DFT results

According to r2SCAN, CrPd₃As₂ (space group Ibam) has a density of electronic states g(E) within roughly 0.4 eV on either side of the Fermi level of 0.463 states/eV per atom, an electron spin polarization in an energy window around EF of -27.78 % and a largest on-site spin moment of 2.565 Bohr magnetons. At the r2SCAN level, In₂Al₅P₇ (space group R3m) shows an E_form of -0.61 eV atom⁻¹.